Computed values

Q: What does MS0 give for Mg3Zn3S4Te2 [P3m1]?
A: The enthalpy of formation is -0.9 eV/atom.

Q: What does hybrid DFT (HSE06) give for CdZn2HgSeTe3 [Cm, no. 8]?
A: The theoretical bandgap is 1.1 eV.

Task: estimate the r²SCAN+SOC result for Ag2Cu2Al5In3 intermetallic [Fmm2, no. 42].
Answer: atomic volume 19 Å³ per atom

Q: What does DFT (r2SCAN) give for the magnesium yttrium lutetium oxide MgYLu2O [P4/mmm, no. 123]?
A: The density of states within about 0.2 eV of the Fermi energy is 0.487 states/eV per atom, the Drude plasma energy ħω_p averaged over directions is 3.339 eV, the basal-plane Drude plasma energy ħω_p is 3.178 eV, the Drude plasma energy ħω_p along the c axis is 3.640 eV, the direction-averaged resistivity scaling figure of merit (ρ_0λ) is 19.31 10⁻¹⁶ Ω m² and the in-plane ρλ product is 21.11 10⁻¹⁶ Ω m².

Task: estimate the SevenNet-0 (machine-learned potential) result for NiCu2In4 intermetallic [R-3m, no. 166].
Answer: compression modulus 73 GPa

Q: What does PET-OMAD-S (machine-learned potential) give for Ti4CAs2N [P-3m1]?
A: The lowest ω_opt(Γ) (< 0 if imaginary) is 123.8 cm⁻¹.

Task: estimate the DFT (r2SCAN) result for Lu5InWO12 [P1].
Answer: lowest ω_opt(Γ) (< 0 if imaginary) 75.13 cm⁻¹, mean clamped-ion dielectric constant 4.423 and polarization-averaged long-wavelength refractive index 2.103

Q: What does hybrid DFT (HSE06) give for the yttrium rhodium silicide Y2RhSi [Amm2, no. 38]?
A: The enthalpy of formation is -1.0 eV/atom.

Task: estimate the DFT (r2SCAN) result for Ga2S2Te [I4_1md, no. 109].
Answer: atomic volume 26 Å³ per atom

Q: What does DFT (PBEsol) give for the yttrium platinum boride Y2Pt6B [Fm-3m, no. 225] (remark: doubtful: the cell is unstable against strain in DFT)?
A: The C11 is 230.5 GPa, the C12 is 183.1 GPa and the C44 is -66.03 GPa.

Task: estimate the rev-vdW-DF2 result for TiMo3S6Te2 [P3m1, no. 156].
Answer: density of states within about 0.4 eV of the Fermi energy 0.270 states/eV per atom

Task: estimate the PET-OMat-S (machine-learned potential) result for VMnGa [I4mm].
Answer: C44 90.24 GPa, Poisson's ratio (Voigt–Reuss–Hill average) 0.270, aggregate compressional wave velocity V_P 5.644 km/s, speed of sound (shear waves, polycrystal) 3.170 km/s and Debye temperature from elastic constants 448.0 K

Q: What does DFT (PBEsol) give for the scandium titanium phosphide ScTiP2 [I4_1/amd, no. 141] (remark: without LO-TO splitting)?
A: The highest phonon wavenumber at q = 0 (without LO–TO splitting) is 408 cm⁻¹.

Q: What does DFT (PBEsol) give for ZrTiAl6 intermetallic [P4/mmm, no. 123]?
A: The theoretical bandgap is 0.0 eV.

Task: estimate the DFT (r2SCAN) result for NiRu2 [P-3m1].
Answer: crystal density 11.34 g/cm³, mean nearest-neighbour distance 2.600 Å, a 2.642 Å, length of lattice vector c 6.318 Å and Ru-site bond length averaged over the 12 nearest neighbours 2.621 Å

Task: estimate the rev-vdW-DF2 result for Hf5Pt3 intermetallic [P-4m2, no. 115].
Answer: density of states within about 0.2 eV of the Fermi energy 0.715 states/eV per atom